At the HSE06+BSE level, BaZrF6 [Fm-3m] (-2.25% biaxial strain in the (110) plane, other dimensions held) shows a median of the optical transition energies of 9.998 eV.

At the PBE+U level, Ni₂Cr₃O₈ [Cmc2₁, no. 36] shows a formation energy from the elements of -1.77 eV/atom.

According to DFT-HSE06, Hf₅CrN₆ [C2/m, no. 12] (remark: not the ground state) has a theoretical band gap E_g of 0.00 eV.

At the DFT-r2SCAN level, CaSc₂In₄ [I4/mmm, no. 139] shows a single-crystal elastic constant C33 of 85.94 GPa, a single-crystal elastic constant C44 of 32.35 GPa, a Poisson's ratio ν_H in the Hill approximation of 0.262, a longitudinal wave speed c_L in a polycrystal of 4.276 km s⁻¹, a polycrystalline transverse sound velocity of 2.428 km s⁻¹ and a Debye temperature from elastic constants of 275.6 K.

According to MEAM (force field), MoPt4 [I4/m] (+1.2% biaxial strain in the (001) plane) has an average volume per atom of 15.0 Å3/atom.

According to LAK, Ca₃In₂O₆ [I4/mmm, no. 139] has an electron effective mass of 0.33 m₀.

At the DFT-PBEsol level, NbMo₄Co [F4̄3m, no. 216] (in the NbFe₄Co lattice) shows an average nearest-neighbor distance ⟨d_NN⟩ of 2.446 angstrom and an average Mo-site bond length (6 nearest neighbors) of 2.318 angstrom.

At the DFT-PBEsol level, Ru3CoNiAl5 [P4mm] (at 8 GPa) shows an average volume per atom of 12.1 Å3/atom.

According to DFT-HSE06, Mn2InTaO6 [R3] has a formation energy from the elements of -2.23 eV/atom.

According to DFT-r2SCAN, Ti₂AlN [P6₃/mmc, no. 194] ([0001] axis strained by +1.6%, remaining dimensions unchanged) has an average nearest-neighbor distance ⟨d_NN⟩ of 2.279 angstrom, a shortest Ti–neighbor distance in the first coordination shell of 2.087 angstrom and a longest Ti bond length in the first coordination shell of 2.087 angstrom.

According to vdW-DF-cx, Cr₂TiTaN₄ [Cm, no. 8] (remark: doubtful: it includes the strain energy of another functional's geometry) has a formation energy from the elements of -1.28 eV/atom.

At the AM05 level, LaZn₂GaAl [Imm2, no. 44] (under 4 GPa) shows a N(E) within ~0.2 eV of E_F of 0.284 states/eV per atom.